Simulation summary

| crystal | space group | measured | functional | result |
|---|---|---|---|---|
| LiBF4 | I41/amd | LiBF4 (orthorhombic): density = 1.967 g/cm³ | r²SCAN+rVV10 | D_calc 2.80 g cm⁻³; cohesive energy per atom 5.08 eV per atom |
| K5Ti3O6F5 | P2_1, #4 | - | r²SCAN+rVV10 | D_calc 3.34 g cm⁻³; energy relative to competing phases 41 meV atom⁻¹; cohesive energy per atom 5.29 eV per atom |
| HfClF3 | P-1, #2 | - | rev-vdW-DF2 | D_calc 5.23 g cm⁻³; energy relative to competing phases 49 meV atom⁻¹ |
| YbCoSi3 | I4mm, #107 | - | DFT-r2SCAN | D_calc 6.91 g cm⁻³; energy relative to competing phases -5 meV atom⁻¹; cohesive energy per atom 4.71 eV per atom; electronic DOS g(E_F) 0.45 per eV per atom |
| Zn2TaN3 | Cmc2_1, #36 | - | DFT-r2SCAN | D_calc 7.78 g cm⁻³; energy relative to competing phases -107 meV atom⁻¹; cohesive energy per atom 4.90 eV per atom |
| MnIr4 | I4/m, #87 | - | DFT-r2SCAN | D_calc 19.52 g cm⁻³; energy relative to competing phases 17 meV atom⁻¹; cohesive energy per atom 6.54 eV per atom; electronic DOS g(E_F) 0.77 per eV per atom |
| KVMoO6 | Pnma, #62 | - | r²SCAN+rVV10 | D_calc 3.75 g cm⁻³; energy relative to competing phases 11 meV atom⁻¹; cohesive energy per atom 5.58 eV per atom |
| SrPt2Zn2 | I4/mmm | - | DFT-r2SCAN | D_calc 10.25 g cm⁻³; energy relative to competing phases 14 meV atom⁻¹; cohesive energy per atom 3.97 eV per atom; electronic DOS g(E_F) 0.32 per eV per atom |
| Ti2TaS3 | P-6m2, #187 | - | DFT-r2SCAN | D_calc 6.90 g cm⁻³; cohesive energy per atom 5.73 eV per atom; electronic DOS g(E_F) 0.499 per eV per atom |
| NaSrBiF6 | P-3, #147 | - | DFT-r2SCAN | D_calc 5.86 g cm⁻³; energy relative to competing phases -13 meV atom⁻¹; cohesive energy per atom 4.43 eV per atom |
| RbZnAs | P-6m2, #187 | - | DFT-r2SCAN | D_calc 4.41 g cm⁻³; energy relative to competing phases -85 meV atom⁻¹; cohesive energy per atom 2.27 eV per atom |
| Au2PbP2 | Cmcm, #63 | - | DFT-r2SCAN | D_calc 10.41 g cm⁻³; cohesive energy per atom 3.47 eV per atom; electronic DOS g(E_F) 0.343 per eV per atom |
| Ba2HfSe4 | I4/mmm | - | r²SCAN+rVV10 | D_calc 5.93 g cm⁻³; energy relative to competing phases 40 meV atom⁻¹; cohesive energy per atom 5.18 eV per atom |
| ScTiIr5P2 | P4/mmm, #123 | - | DFT-PBEsol | D_calc 14.26 g cm⁻³; electronic DOS g(E_F) 0.28 per eV per atom |
| Ni3Cd2S2 | R-3m | - | DFT-PBEsol | D_calc 7.07 g cm⁻³; electronic DOS g(E_F) 0.40 per eV per atom |
| Li5PaO5 | C2/m | - | DFT-r2SCAN | D_calc 4.54 g cm⁻³; energy relative to competing phases 19 meV atom⁻¹; cohesive energy per atom 5.22 eV per atom |